Formula	Symmetry	System	Theory	Work function [eV]
La2Pd4Ga3(041)	No. 64	-	DFT (r2SCAN)	3.48
Y3Zr2N4(101)	No. 12	-	DFT (r2SCAN)	2.26
D019 Fe3Ge(0001)	-	-	DFT (r2SCAN)	4.70
Ti3V3Ge5	C2/m	(100) surface	DFT (r2SCAN)	4.54
ZrTaRu2(114)	No. 123	-	DFT (r2SCAN)	3.79
Heusler Co2TaGa(331)	-	-	r2SCAN+rVV10	4.63
Ba3Mg2Bi4(10-1)	No. 12	-	r2SCAN+rVV10	3.67
full-Heusler Co2TiSi(110)	-	-	DFT (r2SCAN)	4.37
Hf3Ti2Ge3(10-10)	No. 193	-	DFT (r2SCAN)	4.56
Ca3Bi2O	Cmcm	(021) surface	r2SCAN+rVV10	3.94
Nb4Ru	C2/m	(001) surface	DFT (r2SCAN)	3.63
Ba3Ru2O9(01-12)	No. 166	-	DFT (r2SCAN)	4.17
Pt2CuSn4(10-17)	No. 166	-	r2SCAN+rVV10	4.49
hexagonal Laves phase YRu2(0001)	-	-	r2SCAN+rVV10	2.75
LaSnO	P4/nmm	(201) surface	DFT (r2SCAN)	3.06
GeTe2(213)	No. 140	-	r2SCAN+rVV10	4.90
MgCu4Sn	F-43m	(100) surface	DFT (r2SCAN)	3.81
Nb3In(111)	No. 223	-	DFT (r2SCAN)	3.91
LaNiSb2(102)	No. 129	spin polarisation off	r2SCAN+rVV10	3.95
BaAl5(30-31)	No. 191	-	DFT-PBEsol	3.44
LaPdSb2(103)	No. 129	-	DFT (r2SCAN)	3.98
Fe5Ni2	I4/mmm	(105) surface	DFT (r2SCAN)	4.47
W11Al4	P42/mnm	(100) surface	DFT (r2SCAN)	4.72
Sr2PdAl2(100)	No. 15	-	DFT (r2SCAN)	2.26
half-Heusler CuCdSb(100)	-	-	DFT (r2SCAN)	4.33
Ta5Ge3B(10-10)	No. 193	-	r2SCAN+rVV10	4.69
RhPd3Si8	Pm-3m	(111) surface	DFT (r2SCAN)	4.72
In5Pb(131)	No. 65	-	DFT (r2SCAN)	3.95
inverse perovskite Dy3InN(210)	-	-	DFT (r2SCAN)	3.24
Sr2NbO4(010)	No. 64	-	DFT (r2SCAN)	2.26
Zr2V3Si4(101)	No. 14	-	DFT (r2SCAN)	3.84
CuCr2S4	Fd-3m	(310) surface	DFT (r2SCAN)	5.75